At the rev-vdW-DF2 level, an ordered monolayer of the phosphonic acid C2H7O3P (R-PO(OH)2 → RPO3H* + ½ H2, R = ethyl) on clean Cu(100) single-crystal surface (areal density 4.51 nm⁻², 2-molecule supercell) (remark: this kind of calculation missed its lab check; such changes were mostly too negative) shows a change in work function on coating of -1.36 eV.